Calculated properties

LC-ωPBE-D3(BJ)/SMD//B3LYP-D4 gives the wet-etch step in which HF cleaves the Si-O bond of Si(CH₂CH₂CF₃)(OH)₂-OSiH₃, a cluster representing a low-κ film or a silane monolayer, in aqueous solution (microsolvated by 3 extra waters, 1 mol/L etchant, associative route) (remark: this method missed its lab check) a Gibbs free energy of association of the separated reactants into the reactant complex at 25 °C of 23.0 kJ/mol, a Gibbs free energy difference ΔG at 25 °C of transition state 1 (Si-F formation accompanied by H transfer) with respect to the sum of the isolated reactants of 66.8 kJ/mol, a free energy of intermediate 1 (adduct) at 25 °C with respect to the separated reactants of 60.3 kJ/mol, a free energy of intermediate 2 (an adduct) with respect to the isolated reactants at 25 °C of 52.9 kJ/mol and a ΔG of the product complex vs. separated reactants (25 °C) of 18.6 kJ/mol.
r²SCAN gives an Ag atom occupying a Zn lattice site (AgZn) in zincite (zinc monoxide) (most favourable atomic arrangement for each defect charge) (remark: not checked against measurements) a relaxation volume at charge -1, Fermi level at the top of the valence band of 6.5 Å^3, a V_rel (q = -1, EF = CBM) of 4.9 Å^3, a dΔE_f/dε for (001) in-plane biaxial strain (positive in tension), q = -1, εF = 0 at the VBM of -48 meV/% and a formation energy change per unit tensile strain under [100] uniaxial stress, q = -1, EF at the valence band maximum of -13 meV/%.
LDA on r2SCAN+rVV10 geometries predicts that a (001)-cut slab of alpha-PbO₂-type SnO₂ (Pbcn) with 6 cationic layers and vacuum on both sides (indexing cell 4.7 × 5.7 × 5.2 Å, surface cell 2×1, HF coverage per face: 3 per 54 Å²) (remark: not checked against measurements; sensitive to the arrangement of H) has a magnitude of the vacuum-level step across the film of 0.00 eV.
r2SCAN ΔSCF on r2SCAN+rVV10 geometries predicts that an O atom (bonded to Mo, and to La of the surface; one of 2 alike) of intact adsorbed MoO2Cl2 on bare hexagonal La2O3(0001) (coverage 0.83 per nm²) (remark: its lab check passed, but had no case like this; a little less sure, as it converged slowly) has an EB(O 1s) (adsorbate-free surface E_vac = 0, calibrated to one experimental line) of 535.43 eV.
CCSD(T)//ωB97X-D3(BJ) predicts that the gas-phase formation of In(CH₃O)₃ and CH₄ from In(CH₃O)₂(CH₃) and CH₃OH by protonolysis has a 298 K reaction enthalpy of -25.9 kJ/mol.
r2SCAN molecular dynamics gives the Sb PKA in GaSb (gallium(III) antimonide) (space group F4̄3m) (PKA bonded to 4 Ga, 144-atom supercell, T = 0 K, recoil about 3° off [1̄1̄1̄] and 3° from the direction to a bonded neighbor, impact parameter 0.1 Å with the Ga atom 2.6 Å ahead, single trajectory at a PKA energy of 8.29 eV) a PKA displacement at t = 8.04 fs of 0.29 Å, a PKA displacement at t = 11.25 fs of 0.40 Å, a PKA displacement at t = 18.1 fs of 0.62 Å, a PKA displacement at t = 26.53 fs of 0.82 Å, a PKA displacement at t = 35.44 fs of 0.95 Å and a PKA displacement at t = 50.74 fs of 1.01 Å.
HSE06 on r2SCAN geometries predicts that an O atom (bonded to 2 Ga and 1 Zn; 2.85 Å from the defect) at an O vacancy holding two H (charge 0; as two H on metals; the missing O was bonded to 3 Ga; nearest metals Ga at 1.7 Å, Ga at 1.9 Å, Ga at 2.0 Å, Ga at 3.2 Å and Zn at 3.2 Å) in amorphous Ga-Zn oxide (Ga:Zn = 5:1) (remark: such values missed their lab check; a learned potential made the glass; includes a lasting rearrangement of the glass; the sign means little, as η is near 1) has an electric quadrupole coupling constant C_Q of the O-17 nucleus of 4.47 MHz.
PBEsol on HSE06 geometries gives Mn on Hf's site in HfZrO4 (space group Pc) (polar orthorhombic phase, Hf and Zr in alternate (001) planes, charge -1, spin 2, about C1 symmetry, nucleus: Mn with 6 O at 1.93 to 2.44 Å, part of the defect and with the most spin) (remark: not checked against measurements; the sign means little, as η is near 1) a manganese-55 quadrupolar coupling constant of -27.0 MHz.
r²SCAN predicts that an O atom (bonded to 2 In, 1 Ga and 1 Zn; 3.19 Å from the defect) at an O vacancy (charge 0; the missing O was bonded to 1 In, 1 Ga and 1 Zn; nearest metals Ga at 1.7 Å, Zn at 1.9 Å, In at 2.4 Å, Zn at 3.0 Å and Zn at 3.5 Å) in amorphous In-Ga-Zn oxide (In:Ga:Zn = 4:2:3) (remark: such values missed their lab check; a learned potential made the glass) has an electric quadrupole coupling constant C_Q of the O-17 nucleus of 3.10 MHz and a quadrupole asymmetry parameter η of 0.83.
transition-state theory on PBEsol gives a single Mn adatom on Rh(111) under 1.5% of biaxial compression (remark: not checked against measurements) a per-path rate constant for hopping in the lowest-barrier direction at 25 °C of 1.5e+10 s⁻¹ and a per-path rate constant for hopping in the lowest-barrier direction at 100 °C of 4.1e+10 s⁻¹.
GGA-PBEsol gives (Sc, Mo)-codoped t-HfO₂ (P42/nmc) with dopants on 6.25% and 3.12% of cation sites, respectively (relaxed lattice parameters and positions (zero stress), one Hf₂₉Sc₂MoO₆₄ SQS, no configurational averaging) (remark: not checked against measurements) a calculated band gap (counting any defect levels) of 2.3 eV.
optB88-vdW//rev-vdW-DF2 predicts that SiH₃SiHSiH₃* on Cl-precovered Ni-terminated δ-Ni₂Si(100) (cell axes ordered b < a < c, 5.7 Cl per nm²) (in-plane cell area 1.05 nm²) (remark: the same calculation in rev-vdW-DF2 missed its lab check on clean surfaces; a bond is so stretched that an adsorbate may be little more than its pieces; an adsorbed state may be short-lived) has an adsorption energy relative to that on the clean surface (positive = destabilized) of 1.95 eV.
DFT-LDA predicts that perovskite (SrTiO₃)_8 containing 2 Sr-site Na and 2 Ti-site Nb (Cm (No. 8), single SQS cell at zero stress, a ≤ b ≤ c in the pseudocubic setting) (remark: not checked against measurements; functionals give different space groups) has an a of 3.853 Å, a b-axis length of 3.870 Å, a cell length c of 3.870 Å, a formula-unit volume of 57.71 Å^3, a mean octahedron–anion–octahedron bond angle of 166.5 deg and a maximum absolute deviation of the lattice angles α, β, γ from 90° of 0.2 deg.
ωB97X-D3(BJ) gives gaseous RhH(Me-amd)(SH)(CO) (Me-amd: N,N'-dimethylacetamidinate) a dipole moment of 4.71 D.
r²SCAN gives a substitutional Pt impurity (PtC) in C (carbon) (space group Fd3̄m) (overall spin moment 2 μB when the defect charge is 0, 3 μB when it is -1, metastable arrangement when it is 0) (remark: such energies were too low in their lab check) a vertical photoluminescence energy for electron capture at charge 0 of 0.97 eV, a vertical optical ionization energy, electron to the conduction band, initial charge state -1 of 1.33 eV, a vertical emission energy for radiative hole capture at charge state -1 of 3.03 eV and a vertical photoionisation energy for hole release from charge state 0 of 3.39 eV.
r2SCAN+rVV10 gives a surface Si atom (bonded to 3 Si, and to Cl of the adsorbate; 2.1 Å below the adsorbate-free surface's top heavy atom) beside reacted ClF3 (split into Cl (on Si) and 3 × F (on Si)) on H-terminated Si(110) (one H per top-layer Si atom) (θ = 0.80 nm⁻²) (remark: other products may be lower) a shortest Si–Si bond of 2.33 Å, a Si-Si bond length (max) of 2.34 Å and a Si–Cl bond length to the adsorbate of 2.09 Å.
HSE06 ΔSCF predicts that a Hf atom (bonded to 5 O at 1.96 to 2.32 Å and 1 N at 2.31 Å; bonded to the added N; 0.5 Å into the amorphous HfO2 from the interface) at an O vacancy with added N (charge +2; spin moment 1 μB; 0.6 Å into the amorphous HfO2 from the interface) in a stack of amorphous HfO₂ on an amorphous InGaZn₄O₇ substrate (remark: atoms' shifts narrowly missed their lab check; one small model of the interface; the mean of any spin-split line; includes a wider rearrangement of the stack; the frozen core made Hf's shifts 21% too large in test molecules) has a change in the same atom's Hf 4f binding energy on introducing the defect of -0.10 eV.
HSE gives a •N≡Ga3 dangling bond with an added F, near the interface of Si₃N₄ on polar-face GaN (Si₃N₄/GaN interface 2, nitrogen-polar (0001̄) orientation of the GaN, 1.1 Å into the GaN) (remark: one site in one model; the site was built around H, so may be tight; a lower structure may be missing; a nearby site is lower; a lower state of another sort isn't counted; not checked against measurements) a F binding energy (positive if bound) relative to interstitial F 4.9 Å into GaN, Fermi level at the GaN VBM of 1.70 eV.
r2SCAN ΔSCF predicts that an In atom (with a share of the trapped electrons; neighbours O at 2.07, 2.20, 2.24 and 2.31 Å; H at 2.30 Å; nearest metal In at 2.80 Å; 1.95 Å from the defect) at an O vacancy with one H 2.3 Å away (charge -1; as H on metal; the missing O was bonded to 3 In and 1 Ga; the metals nearest to the vacant site are In at 1.9 Å, In at 1.9 Å, Ga at 2.1 Å, In at 2.6 Å and Ga at 3.6 Å) in amorphous InGaZnO₄ (a-InGaZnO₄) (remark: not checked against measurements; a learned potential made the glass; it may ionize in a larger cell; metals trap two of the electrons, and in HSE06 such forms are almost never as stable as charge +1; without the cell's charged background, about 0.2 eV higher per unit of positive charge) has an In 3d core-level binding energy shift relative to the In average in the defect-free film of -0.19 eV.
HSE predicts that gallium substituting for silicon near the interface of amorphous SiO₂ on amorphous InGaZnO₄ (1.9 Å from interface 1 in a-SiO₂, coordinated by 4 O) (remark: one site in one model; this method missed its lab check) has an isotropic HFCC (17O) of the atom with the largest spin population, charge state 0 of -45.8 MHz.
r²SCAN predicts that CoSi₂(111)/bcc Ta(110) coincidence interface with Si-terminated CoSi₂, Sb on a Si site (substituting on the most compressed Si site, solute coverage 1 atom/1.22 nm², coincidence of 5:8 surface cells, twist angle 24.7°, in-plane strain in Ta of 0.5% and -1.5%) (remark: not checked against measurements; an idealized interface, with no sites tried inside the Ta) has an impurity segregation energy with respect to a substitutional lattice site in bulk CoSi₂ (negative if bound) of 0.42 eV.
HSE06-D3(BJ)//r2SCAN+rVV10 with a ωB97M-V cluster correction predicts that the etch step (*O)3SiF + CF4(g) → (*O)2SiF2 + *OCF3 (CF4 breaking the Si-O back bond) on SiO₂ (amorphous, F coverage 4.1 nm⁻²) (fourfold-coordinated Si, initially 1.56 Å from F and 1.61/1.62/1.64 Å from its O neighbors, 1.64 Å bond dissociates, 1.45 nm² simulation cell) (remark: r2SCAN+rVV10 missed its lab check on barriers; one patch of a glass that a learned potential made; one site of one small amorphous model; the surface is metastable, as it has a lower form) has an activation energy from the adsorbed state of 3.57 eV, a transition state energy ETS referenced to the free reactants of 3.32 eV, a back-reaction barrier of 4.63 eV and an effective activation energy Ea,eff (greatest rise from any state to any later state) of 3.57 eV.
r²SCAN gives chlorine diffusion along the (001) Σ5 twist boundary in fcc Ir (remark: this method missed its lab check) an energy barrier for migration along [310] of the pair formed by Cl on an Ir site and an Ir vacancy of 2.49 eV and an energy barrier for migration along [1̄30] of the pair formed by Cl on an Ir site and an Ir vacancy of 2.49 eV.
LAK on r2SCAN geometries gives a Zn atom (bonded to 4 O; 3.32 Å from the defect) at an O vacancy with one H 2.1 Å away (charge -1; as H on metal; the missing O was bonded to 3 In; the metals nearest to the vacant site are In at 1.8 Å, In at 2.1 Å, In at 2.5 Å, In at 3.7 Å and In at 3.7 Å) in amorphous 3:1:2 indium-gallium-zinc oxide (remark: such values missed their lab check; a learned potential made the glass; the structure isn't a minimum in HSE06; it may ionize in a larger cell; metals trap two of the electrons, and in HSE06 such forms are almost never as stable as charge +1) a ⁶⁷Zn quadrupole coupling C_Q (eQV_zz/h) of 25.2 MHz.
ωB97M-V/C-PCM//B3LYP-D4 gives Y–O bond cleavage by HF in the yttrium silicate cluster model Y(OH)₂(H₂O)-OSi(OH)₃ in aqueous solution (extra explicit waters: 3, etchant: 1 M, path: new group binds to the metal first) (remark: this method missed its lab check; the metal has fewer neighbors than in many solids, so may react far more easily than its film; the metal may hold too few waters; ωB97M-V's barriers on metals are below measured ones; forms with a further bridge, which can be much lower, were left out) a Δ‡G at 25 °C (greatest increase from the reactants or any preceding local minimum) of 40.0 kJ/mol and a log10 of the reaction rate per bond in 1/s from the Eyring equation at 25 °C with 1 M etchant of 5.8.
RPBE on r2SCAN geometries gives an Ag atom occupying a P lattice site (AgP) in MoP (molybdenum monophosphide) (space group P6̄m2) (remark: not checked against measurements) an Ag impurity formation energy, referenced to bulk Ag and bulk P of 3.87 eV.
r2SCAN+rVV10 predicts that (0001)-oriented wurtzite Al₀.₆₇Sc₀.₃₃N between shorted (110)-oriented molybdenum electrodes (8 cation planes thick, ordered alloy with zigzag chains of the rarer cation, bcc Mo strained to fit the film, abrupt single-domain model, with Sc in place of all the outermost cations at its top interface, polarized toward the top interface, planes counted from the interface that the polarization points away from) (remark: not checked against measurements) has a DOS at the Fermi level in cation layer 7 of 0.0055 per eV per cation and a DOS at the Fermi level in cation layer 8 of 0.096 per eV per cation.
HSE06 ΔSCF gives an Al atom (bonded to 5 O at 1.88 to 2.05 Å; 4.1 Å from the defect's centre; 2.1 Å into the amorphous Al2O3 from the interface at the Si face (0001) of 4H-SiC) at interstitial H (charge +1; 4.0 Å into the amorphous Al2O3 from the interface at the Si face (0001) of 4H-SiC) in a stack of Al₂O₃/4H-SiC(0001) (remark: atoms' shifts narrowly missed their lab check; one small model of the interface; the frozen core made Al's shifts 12% off in test molecules) an Al 2p binding energy shift relative to the average inside the defect-free amorphous Al₂O₃ of 0.88 eV.
r²SCAN gives an O atom (bonded to 4 Zn; 3.27 Å from the defect) at interstitial H (charge -1; as a hydroxyl; nearest metals Zn at 2.4 Å, Zn at 2.9 Å, In at 2.9 Å, Zn at 2.9 Å and In at 3.0 Å) in amorphous In-Zn mixed oxide with a molar In-to-Zn ratio of 1:3 (remark: such values missed their lab check; a learned potential made the glass; it may ionize in a larger cell; metals trap two of the electrons, and in HSE06 such forms are almost never as stable as charge +1; includes a lasting rearrangement of the glass) an electric quadrupole coupling constant C_Q of the O-17 nucleus of 1.69 MHz and a quadrupole asymmetry parameter η of 0.78.
rev-vdW-DF2 predicts that transfer of one H atom from adsorbed cyclo[CH(CH₂CH₃)CH₂CH₂CH₂CH₂] to the surface, giving cyclo[C(CH₂CH₃)CH₂CH₂CH₂CH₂]*, on the aluminum-terminated (101̄1) facet of Ni₂Al₃ (remark: this method missed its lab check) has an energy barrier for the surface reaction from the adsorbed initial state of 1.54 eV and a transition-state energy referenced to the vapour-phase reactant of 0.96 eV.
RPBE//r2SCAN+rVV10 predicts that the reaction O(surface) + 2 HF(g) → 2 F(surface) + H2O(g) on initially bare anatase TiO2(001), after replacing 7.0 O per nm² by 2 F each (1.28 nm² cell) (remark: not checked against measurements; the starting surface has a lower form) has a mean ΔE_rxn from zero up to this coverage of -1.38 eV and a ΔEr averaged over the coverage interval starting at 5.5 nm⁻² and ending at this coverage of -0.97 eV.
GGA-PBEsol gives the band of the symmetric Co-N stretch of NH bonded to C and two Co (mixed with the motion of the slab's own bonds; one mode per cell) at the reacting site after the step aniline → NHPh* + H* (aniline dissociates at a bond to H) on pristine Co(0001) (in-plane cell area of 0.8 nm²) (remark: such values missed their lab check in r2SCAN+rVV10; the product may have lower forms) a harmonic frequency of 349 cm⁻¹.